DFT results

Within LDA, tetragonal CsNa2NbO4 [I-42m, #121] is found to have a computed E_g (direct) of 3.956 eV. Within r2SCAN, orthorhombic C3Si2Zr [Imm2, #44] (+3% strain along the [010] axis, no transverse cell relaxation) (remark: without LO-TO splitting) is found to have a maximum zone-center phonon frequency (no LO-TO splitting) of 771 cm-1.